When the (0001) facet of Ni3Sn-type Mg0.75Cd0.25 (10.2 Å film) is calculated with WC, the mean density of states in a window of roughly ±0.2 eV centred on EF is 0.466 states/eV per atom.